DFT results

1. Li₂ZnV₃O₈ [R3], element: Li: r²SCAN+U binding energy averaged over all Li atoms in the crystal 3.41 eV/atom, average open-circuit voltage (OCV) for full lithium removal 3.41 V, volume expansion on Li insertion, relative to the empty host 6.8 %, ΔE vs. competing phases (all Li extracted) 86 meV/atom, hull distance of the fully Li-depleted structure 86 meV/atom
2. LiSrNiF₆ [C2/c]: r2SCAN meta-GGA binding energy averaged over all Li atoms in the crystal 5.11 eV/atom, volume expansion on Li insertion, relative to the empty host 21.5 %, average open-circuit voltage (OCV) for full lithium removal 5.11 V, ΔE vs. competing phases (all Li extracted) 6 meV/atom, hull distance of the fully Li-depleted structure 6 meV/atom
3. LiHgMoO₄ [P-1], element: Li: r2SCAN meta-GGA binding energy averaged over all Li atoms in the crystal 3.73 eV/atom, average open-circuit voltage (OCV) for full lithium removal 3.73 V, volume expansion on Li insertion, relative to the empty host 25.5 %, ΔE vs. competing phases (all Li extracted) 59 meV/atom
4. LiNiSi₂O₆ [C2/c], element: Li: r²SCAN+U binding energy averaged over all Li atoms in the crystal 5.24 eV/atom, average open-circuit voltage (OCV) for full lithium removal 5.24 V, volume expansion on Li insertion, relative to the empty host 5.2 %, ΔE vs. competing phases (all Li extracted) 233 meV/atom, average voltage for complete lithium deintercalation 5.24 V
5. LiMgVF₇ [C2], element: Li: r²SCAN+U binding energy averaged over all Li atoms in the crystal 5.29 eV/atom, average open-circuit voltage (OCV) for full lithium removal 5.29 V, volume expansion on Li insertion, relative to the empty host -3.0 %, ΔE vs. competing phases (all Li extracted) 66 meV/atom, average voltage for complete lithium deintercalation 5.29 V
6. LiNiAsO₄ [Imma], element: Li: r²SCAN+U binding energy averaged over all Li atoms in the crystal 5.37 eV/atom, average open-circuit voltage (OCV) for full lithium removal 5.37 V, volume expansion on Li insertion, relative to the empty host 6.8 %, ΔE vs. competing phases (all Li extracted) 182 meV/atom, average voltage for complete lithium deintercalation 5.37 V
7. LiCrVO₄F [P-1], element: Li: PBE+U binding energy averaged over all Li atoms in the crystal 4.40 eV/atom, average open-circuit voltage (OCV) for full lithium removal 4.40 V, volume expansion on Li insertion, relative to the empty host -0.7 %
8. LiFe₂O₂(PO₄) [C222], element: Li: r²SCAN+U binding energy averaged over all Li atoms in the crystal 4.86 eV/atom, average open-circuit voltage (OCV) for full lithium removal 4.86 V, volume expansion on Li insertion, relative to the empty host -14.5 %, ΔE vs. competing phases (all Li extracted) 146 meV/atom, hull distance of the fully Li-depleted structure 146 meV/atom
9. lithium cobalt arsenate [Imma], element: Li: r²SCAN+U binding energy averaged over all Li atoms in the crystal 4.58 eV/atom, average open-circuit voltage (OCV) for full lithium removal 4.58 V, volume expansion on Li insertion, relative to the empty host 7.5 %, ΔE vs. competing phases (all Li extracted) 112 meV/atom, average voltage for complete lithium deintercalation 4.58 V
10. LiCa₂Ga [Fm-3m], element: Li: r2SCAN meta-GGA binding energy averaged over all Li atoms in the crystal 0.39 eV/atom, average open-circuit voltage (OCV) for full lithium removal 0.39 V, volume expansion on Li insertion, relative to the empty host 5.9 %, ΔE vs. competing phases (all Li extracted) 122 meV/atom, abs(ΔV/V_empty) on insertion of its Li 5.9 %
11. LiMn₂AsO₆ [P1], element: Li: r²SCAN+U binding energy averaged over all Li atoms in the crystal 4.30 eV/atom, average open-circuit voltage (OCV) for full lithium removal 4.30 V, volume expansion on Li insertion, relative to the empty host 4.1 %, ΔE vs. competing phases (all Li extracted) 107 meV/atom, average voltage for complete lithium deintercalation 4.30 V